First-principles data

With DFT (LDA), we obtain for ZnHgCa₂Se₄ (R3m) a volume per atom of 28.9 Å^3/atom.